Calculated properties

## AlN(0001) with 75% F coverage relative to the top-layer Al sites, surface Al atom (bonded to 3 N; 2.0 Å below the adsorbate-free surface's top heavy atom) beside intact adsorbed HNMe2, at a coverage of 1.00/nm²
HSE06 ΔSCF on r2SCAN+rVV10 geometries results
remark: its lab check passed, but had no case like this; the slab has an unscreened polarization field; the slab's own field lowers the top's lines by roughly 0.55 eV against the substrate's; a bond of the surface opens
ΔEB(Al 2p3/2) relative to the substrate line: 0.70 eV

## clean (101̄0)-oriented GaN surface, Al atom (bonded to 2 C, and to N of the surface) of intact adsorbed AlMe3, at a coverage of 1.01/nm²
PBEsol ΔSCF on r2SCAN+rVV10 geometries results
remark: not checked against measurements; partly dissociated, with a bond stretched by over 18%; at best metastable, as a reacted form is lower
Al 2p3/2 chemical shift referenced to Al bonded to 3 C in trimethylaluminum (TMA) vapor: -0.86 eV

## hydroxylated α-cristobalite SiO₂(101) (single silanols, 4.9 OH/nm²), Al atom (bonded to 3 I, and to O of the surface) of intact adsorbed AlI3, at a coverage of 0.61/nm²
HSE06 ΔSCF on r2SCAN+rVV10 geometries results
remark: not checked against measurements
Al 2p3/2 chemical shift referenced to the aluminum atom bonded to 3 I in the free AlI₃ molecule: -0.85 eV

## hydroxylated monoclinic ZrO2(-111), with 4.5 bridging OH per nm², Al atom (bonded to 3 Cl, and to 2 O of the surface) of intact adsorbed AlCl3, coverage 0.75 per nm²
r2SCAN ΔSCF on r2SCAN+rVV10 geometries results
remark: not checked against measurements; a bond of the surface opens
Al 2p3/2 chemical shift referenced to the aluminum atom bonded to 3 Cl in the free AlCl₃ molecule: -3.35 eV
Al 2p3/2 initial-state shift vs. Al bound to 3 Cl in AlCl₃(g): -1.98 eV
final-state term of ΔBE(Al 2p3/2) vs. gas-phase AlCl₃ (reference Al bonded to 3 Cl): -1.37 eV

## bare Ir(111), Al atom (bonded to 3 N, and to Ir of the surface) of intact adsorbed Al(NMe2)3, coverage 0.98 per nm²
RPBE ΔSCF on r2SCAN+rVV10 geometries results
remark: not checked against measurements
core-level Al 2p3/2 binding-energy shift (relative to Al bonded to 3 N in gaseous Al(NMe2)3, after adding the adsorbate-free surface's work function): -0.73 eV

## adsorbate-free Co(0001), Al atom (bonded to 3 Cl, and to Co of the surface) of intact adsorbed AlCl3, at a coverage of 1.19/nm²
RPBE ΔSCF on r2SCAN+rVV10 geometries results
remark: not checked against measurements; at best metastable, as a reacted form is lower
work-function-corrected Al 2p3/2 binding energy shift vs. Al with 3 bonded Cl neighbours in AlCl₃ vapour (Φ of the adsorbate-free surface added): -3.81 eV

## clean (0001)-oriented α-Al₂O₃ surface, surface Al atom (bonded to 3 O, and to Cl of the adsorbate; 0.5 Å above the adsorbate-free surface's top heavy atom) beside reacted WOCl4 (split into Cl2OW (on Al and O) and 2 × Cl (on Al)), at a coverage of 0.73/nm²
r2SCAN ΔSCF on r2SCAN+rVV10 geometries results
remark: its lab check passed, but had no case like this; other products may be lower
ΔEB(Al 2p3/2) relative to the substrate line: -0.66 eV
initial-state term of ΔEB(Al 2p3/2) relative to the substrate line: -0.94 eV
Al 2p3/2 final-state shift vs. the substrate line: 0.28 eV

## Si(100)-2×1 surface saturated with H–Si–Si–OH dimers, all oriented the same way within a row, Al atom (in C6H19AlN3; bonded to 3 N, and to O of the surface) of reacted Al(NMe2)3 (turned into C6H19AlN3 (with H from the slab, on O)), at a coverage of 0.85/nm²
r2SCAN ΔSCF on r2SCAN+rVV10 geometries results
remark: not checked against measurements; the surface is metastable, as it has a lower form; other products may be lower
core-level Al 2p3/2 binding-energy shift (relative to Al bonded to 3 N in gaseous Al(NMe2)3): -0.68 eV
initial-state part of the Al 2p3/2 shift (relative to Al bonded to 3 N in gaseous Al(NMe2)3): 0.43 eV
final-state (screening) part of the Al 2p3/2 shift (relative to Al bonded to 3 N in gaseous Al(NMe2)3): -1.11 eV